Within RPA@r²SCAN, W2TiSiC4 in P3m1 is found to have an energy of formation of 0.24 eV per atom.
Within GGA-PBEsol, Hf4MnCu in P4/mmm (+1% uniaxial strain along [100], other dimensions held) is found to have a mean distance to the nearest neighbour of 2.769 Å, a shortest distance from Cu to its first shell of neighbours of 2.821 Å and a longest distance from Cu to its first shell of neighbours of 3.185 Å.
TiMoAuAl5 in Pmm2 was studied in r²SCAN-L, where its energy of formation equals -0.35 eV per atom.
Within TPSS, In4NAs3 in Pmm2 is found to have a density of states within about 0.2 eV of the Fermi level of 0.042 states/eV per atom.
Within LAK, Hf2Ti2MoIr3 in I-4m2 (+1% biaxial strain in the (001) plane) (remark: doubtful: the average over energy may be far from the value at the Fermi level itself, and can even change the other way) is found to have a density of states within about 0.2 eV of the Fermi level of 0.402 states/eV per atom.
Within r²SCAN, NbSbO5 in P4/nmm (remark: doubtful: two programs disagree under PBEsol) is found to have a calculated band gap of 2.73 eV.
C9Fe3O9Te2 in P-1 (at 1 GPa) was studied in r²SCAN+rVV10+SOC (remark: doubtful), where its mean electron mass equals 4.17 electron masses.
Within HSE06+D3(BJ), HfSnS3Se in Pm is found to have an energy of formation of -1.11 eV per atom.